Within r2SCAN+U, Ni3K4O6 (space group P1, no. 1) is found to have a mean atomic volume of 16.2 Å³ per atom.

The (11-21) surface plane of Ga3Y5 (space group P6_3/mcm, no. 193) was studied in r2SCAN, where its surface energy σ equals 1.19 J m⁻².

Within r2SCAN+rVV10, AgRb2As (space group Cmcm, no. 63) is found to have a magnetic moment of 0.00 μB/atom.

Within r2SCAN+rVV10, SiSeS (space group P2_1/c, no. 14) is found to have an E_f of -0.62 eV atom⁻¹.